Computed values

According to PBEsol ΔSCF on r2SCAN+rVV10 geometries, a surface Al atom (bonded to 6 O; 0.7 Å below the adsorbate-free surface's top heavy atom) beside the adsorbed product of the step SiMe3(NMe2) → SiMe3* + NMe2* on bare α-Al2O3(0001) (coverage 0.73 per nm²) (remark: its lab check passed, but had no case like this; the product may have lower forms) has a core-level Al 2p3/2 binding-energy shift (relative to the substrate's own line) of -0.11 eV. At the PBEsol ΔSCF on r2SCAN+rVV10 geometries level, a surface Al atom (bonded to 6 Ni and 3 Al, and to F of the adsorbate; 0.1 Å above the adsorbate-free surface's top heavy atom) beside reacted ClF3 (split into Cl (on Al and Ni) and 3 × F (on Al)) on clean NiAl(110) surface (1.08 nm⁻² coverage) (remark: its lab check passed, but had no case like this; other products may be lower) shows a core-level Al 2p3/2 binding-energy shift (relative to the substrate's own line) of 0.46 eV. According to RPBE ΔSCF on r2SCAN+rVV10 geometries, a surface Al atom (bonded to 6 Ru and 3 Al, and to N of the adsorbate; 0.2 Å above the adsorbate-free surface's top heavy atom) beside intact adsorbed ZrCp(NMe2)3 on clean RuAl(110) surface (1.00 nm⁻² coverage) (remark: its lab check passed, but had no case like this) has a core-level Al 2p3/2 binding-energy shift (relative to the substrate's own line) of 0.61 eV. At the HSE06 ΔSCF on r2SCAN+rVV10 geometries level, an Al atom (in AlClH2N; bonded to N and Cl, and to 2 N of the surface) of the adsorbed product of the step N-AlMeCl* + NH3 → N-AlCl(NH2)* + CH4 (earlier: AlMe2Cl monomer binds at N-H and loses Me as CH4) on AlN(10-10) with one NH2 on each surface Al atom and one H on each surface N atom (1.08 nm⁻² coverage) (remark: not checked against measurements; the product may have lower forms) shows a core-level Al 2p3/2 binding-energy shift (relative to Al bonded to 2 C and Cl in gaseous AlMe2Cl) of -2.36 eV.